First-principles data

| Crystal | Symmetry | Theory | Lowest optical phonon at the zone centre (negative if imaginary) [cm⁻¹] |
|---|---|---|---|
| SnMoS$_{2}$Se$_{2}$ | P$\bar{6}$m2, hexagonal | r²SCAN+rVV10 | -47.74 |